Calculated properties

Formula, Case, Method, Remark, Result
amorphous ternary oxide containing gallium and zinc in a mole ratio of 1 to 1, "O atom (bonded to 2 Ga and 1 Zn; 2.78 Å from the defect) at interstitial H (charge +1; as a hydroxyl; nearest metals Zn at 2.2 Å, Zn at 2.5 Å, Ga at 2.7 Å, Zn at 2.7 Å and Ga at 2.8 Å)", HSE06 on r2SCAN geometries, such values missed their lab check; a learned potential made the glass; includes a lasting rearrangement of the glass, ¹⁷O quadrupolar coupling constant C_Q 6.53 MHz
hydroxyl-terminated α-Al2O3(0001) (15.3 μ-OH/nm²), "band of the O-H stretch of hydrogen-bonded OH bonded to two Al and Hf (one mode per cell) at the reacting site after the step O-H* + O-Hf(OH)3* → (O)2Hf(OH)2* + H2O (earlier: HfCl4 binds at O-H and loses Cl as HCl, then H2O replaces the grafted group's Cl with OH, releasing HCl (three times)), 1.4 nm² surface cell", PBEsol, not checked against measurements; the product may have lower forms, IR intensity per cell with the field normal to the surface 1.4 km/mol
amorphous ternary oxide containing indium and zinc in a mole ratio of 5 to 1, "O atom (bonded to 4 In; 3.39 Å from the defect) at an O vacancy holding one H (charge +1; as H on metal; the missing O was bonded to 4 In; nearest metals In at 2.0 Å, In at 2.3 Å, In at 2.5 Å, In at 2.9 Å and Zn at 3.4 Å)", HSE06 on r2SCAN geometries, "such values missed their lab check; a learned potential made the glass; the sign means little, as η is near 1", ¹⁷O quadrupolar coupling constant C_Q 1.44 MHz
alpha-cristobalite SiO2 (101) surface carrying 4.9 × 10¹⁴ single silanols/cm², "band of the O-H stretch of hydrogen-bonded OH bonded to Si (one mode per cell) at the reacting site before the step O-HfCl(OH)2* + H2O → O-Hf(OH)3* + HCl (earlier: HfCl4 binds at O-H and loses Cl as HCl, then H2O replaces the grafted group's Cl with OH, releasing HCl (twice)), 1.6 nm² surface cell", rev-vdW-DF2, not checked against measurements, IR intensity per cell with the field normal to the surface 180 km/mol